Computed values

* cubic Y2O3 (No. 206), substitutional Bi impurity at the Y site, Y site, CN = 6 (O), d_avg = 2.28 Å, M = 0 μB (q = +2), 1 μB (q = +1): HISS (remark: one charge is never the lowest (negative U)) mass-weighted displacement ΔQ between the charge states (+2/+1) 1.72 amu^½ Å, largest displacement of an atom between the charge states (+2/+1) 0.15 Å
* InAl3As4 (P-43m), Bi on Al's site, an ordered alloy: r²SCAN with HSE06 band edges highest stable charge 2 e, lowest stable charge 0.00 e
* bare (1-102) surface of α-Al2O3, surface Al atom (bonded to 5 O, and to F of the adsorbate; level with the adsorbate-free surface's top heavy atom) beside reacted HF (split into F (on Al) and H (on O)), coverage = 0.82/nm2: PBEsol ΔSCF on r²SCAN+rVV10 geometries (remark: its lab check passed, but had no case like this; other products may be lower) core-level Al 2p3/2 binding-energy shift (relative to the substrate's own line) 0.05 eV
* RuAl(110) with 4.0 F per nm² on its terrace, etch step *RuF + *F → RuF2(g) (the Ru is an adatom, and takes F from the terrace), 1.00 nm² cell: rev-vdW-DF2//r²SCAN+rVV10 (remark: not checked against measurements; its electronic state is in doubt; r2SCAN+rVV10's magnetism here may be an artefact; the open-shell product is less sure) overall barrier (largest rise from any state to a later one, desorption included) 4.95 eV
* gaseous VCl3(OtBu), name: (tert-butoxo)trichlorovanadium: ωB97M-V without VV10//ωB97X-D3(BJ) dipole moment 4.31 D
* a-InGaZnO4 terminated by OH at an areal density of 6.9 nm⁻², band of the Hf-O stretch of O bonded to Hf and two Zn (mixed with the Zn-O stretch of O bonded to Hf and two Zn; skeletal bend at Zn bonded to four O; one mode per cell) at the reacting site after the step O-HfCl3* + H2O → O-HfCl2(OH)* + HCl (earlier: HfCl4 binds at O-H and loses Cl as HCl), cell covering 1.2 square nanometres: r²SCAN+rVV10 (remark: not checked against measurements; one small patch, and a learned potential made the glass; other bonds also changed, which the equation doesn't show; the product may have lower forms) infrared intensity (per cell, field normal to the surface) 48 km/mol
* Ga-site vacancy with H added, near the interface of Al2SiO5 on GaN(0001), 3.5 Å into the GaN from its (0001) gallium-face interface with Al2SiO5 (interface 1): TASK (remark: one site in one model; the defect moves or rebonds away from this site; includes a wider rearrangement of the stack; an unsure charge correction; the same calculation in HSE06 missed its lab check) transition level above valence band of GaN (+4/+3) 0.19 eV, transition level above valence band of GaN (+3/+2) 1.19 eV, transition level above valence band of GaN (+3/-1) 0.99 eV
* hexagonal GaN, Be-Ca pair (Be_Ga–Ca_Ga), spin magnetic moments of 1 and 0 μB in charge states +1 and 0, respectively: hybrid DFT (HSE06) (remark: from an extrapolated curve; such values missed their lab check) relaxation energy (charge +1, from the geometry of charge 0) 0.92 eV, Huang Rhys factor (charge +1, from the geometry of charge 0) 18
* (0001)-oriented wurtzite Zn0.67Mg0.33O between shorted (111)-oriented rhodium electrodes, thickness 8 cation planes, cation-ordered alloy (zigzag chains of the less abundant cation), fcc-Rh strained in plane to the ferroelectric, atomically sharp interfaces, monodomain: LDA on r²SCAN+rVV10 geometries (remark: the same calculation in r2SCAN+rVV10 missed its lab check; a band edge is near the Fermi level in r2SCAN+rVV10, so carriers may spill into the film; includes any change in the interface's bonding) change in the electron barrier on polarization switching (pointing away from the electrode minus toward it) -0.56 eV
* β-Ga2O3, Hf-Li pair (Hf_Ga–Li_Ga), most stable configuration of each charge state: DD-r²SCAN (remark: the supercell may bias an open shell's anisotropy; not checked against measurements) slope of the formation energy with tensile biaxial strain in the (001) plane (charge 0) -167 meV/%, slope of the formation energy with tensile strain under uniaxial stress along [100] (charge 0) -49 meV/%
* (110) face of W carrying half a monolayer of O adatoms in threefold hollows with 2×1 periodicity, following adsorptive uptake of 10.6 Cl per nm², reaction HCl(g) → Cl(surface) + 1/2 H2(g), simulation cell with a 1.13 nm² cross-section parallel to the surface: rev-vdW-DF2//r²SCAN+rVV10 (remark: r2SCAN+rVV10 missed its lab check; a rebuilt layer, which a real surface needn't reach) mean reaction energy (from zero up to this coverage) -0.71 eV
* 3C-SiC, substitutional Cu impurity at the Si site, spin magnetic moments of 2 and 1 μB in charge states -1 and -2, respectively: HISS (remark: the spin is unsure; from an extrapolated curve; such barriers missed their lab check, and real ones can be far lower) classical capture barrier from the configuration-coordinate curves (electron capture at charge -1) 0.06 eV
* Pd2Al3 (No. 164), freestanding 0.44-nm-diameter nanowire oriented along the [0001] direction, periodic Al3Pd2 cell of 5 atoms, current parallel to the wire, at 300 K: PBEsol + non-self-consistent spin-orbit coupling on rescaled r²SCAN geometries (remark: not checked against measurements; very sensitive to the Fermi level) ballistic conductance 1.25 G₀, ballistic conductance per cross-sectional area 0.629 ×10¹⁵ S/m², ratio to the bulk's ballistic conductance per area 1.40, ratio to the bulk's conductivity (at the same constant relaxation time) 1.10
* monoclinic (P21/c) ZrO2 with Sn on 6.25% of the cation sites, clamped to the polar phase's (111) plane at -2% biaxial strain, in its own lowest orientation, one quasi-random Zr30Sn2O64 cell: HSE06 on r²SCAN+rVV10 geometries (remark: not checked against measurements; the monoclinic phase is strongly distorted) highest filled level relative to the polar Pca21 film's (aligned at the anions) -0.12 eV, lowest empty level relative to the polar Pca21 film's (aligned at the anions) 0.08 eV
* amorphous InGaZnO_x (In/Ga/Zn molar ratio 3/1/1), In atom (neighbours O at 2.00, 2.03, 2.05 and 2.12 Å; nearest metal Ga at 3.13 Å; 2.39 Å from the defect) at an O vacancy (charge +2; the missing O was bonded to 3 In and 1 Zn; nearest metals Zn at 2.1 Å, In at 2.3 Å, In at 2.4 Å, In at 2.6 Å and Ga at 3.8 Å): LAK on r²SCAN geometries (remark: such values missed their lab check, which had only other elements; a learned potential made the glass) quadrupole coupling C_Q of ¹¹⁵In 193 MHz, field-gradient asymmetry η 0.88
* amorphous InGaZnO_x (In/Ga/Zn molar ratio 10/1/1), Ga atom (bonded to 5 O; 2.85 Å from the defect) at an O vacancy holding two H (charge +2; as one H on metal and a hydroxyl; the missing O was bonded to 2 Ga and 1 Zn; nearest metals Ga at 1.8 Å, Zn at 1.9 Å, Ga at 2.8 Å, Ga at 3.2 Å and In at 3.5 Å): HSE06 on r²SCAN geometries (remark: such values missed their lab check; a learned potential made the glass) quadrupole coupling C_Q of ⁷¹Ga 24.3 MHz